First-principles data

RbNa2BaH5 [C2, no. 5]; r2SCAN; formation energy -0.37 eV per atom
cubic monocalcium silicate perovskite; evGW0; computed energy band gap 7.52 eV
CsNaTiO3 [Cmcm, no. 63]; r2SCAN; atomic volume 15.8 Å^3/atom
TlPO3 [P21/c]; r2SCAN; formation energy -1.99 eV per atom
Pt7Rh2Te8 [R3m], (0001) surface; r2SCAN+rVV10; surface energy per unit area 0.66 J m-2
ThRuP [I4_1md, no. 109]; r2SCAN; net spin moment 0.00 Bohr magnetons per atom
Cu4I3Cl [P-43m, no. 215]; r2SCAN+rVV10; atomic volume 24.7 Å^3/atom
ZnSb2O4 (zinc antimonite) [Pbcn, no. 60]; r2SCAN+D4; formation energy -1.46 eV per atom
NaMoO2(PO4) [Fddd, no. 70]; r2SCAN; net spin moment 0.00 Bohr magnetons per atom
NiGe2 (nickel digermanide) [Cmce, no. 64]; r2SCAN; net spin moment 0.00 Bohr magnetons per atom
Sr2CaH6 [P-62m]; r2SCAN; formation energy -0.65 eV per atom
BaPS4 [P-1, no. 2]; r2SCAN+rVV10; formation energy -1.06 eV per atom
CsLa2Au3Si3 [P-6m2, no. 187]; PBE; formation energy -0.61 eV per atom
AgTaO3 (silver tantalate) [R-3c, no. 167]; HSE06; computed minimum direct band gap 3.50 eV
La2PtAu [Fm-3m, no. 225]; r2SCAN+rVV10; atomic volume 25.1 Å^3/atom
Au3NbSe4 [P-43m, no. 215]; r2SCAN+rVV10; formation energy -0.32 eV per atom